At the r²SCAN level, BaYZn2Ge2 (space group P63/mmc) shows an imaginary dielectric function ε2 (interband only) at 0.5 eV of 12, an imaginary dielectric function ε2 (interband only) at 0.75 eV of 2.4, an imaginary dielectric function ε2 (interband only) at 1 eV of 3.5, an imaginary dielectric function ε2 (interband only) at 1.25 eV of 10, an imaginary dielectric function ε2 (interband only) at 1.5 eV of 27 and an imaginary dielectric function ε2 (interband only) at 2 eV of 17.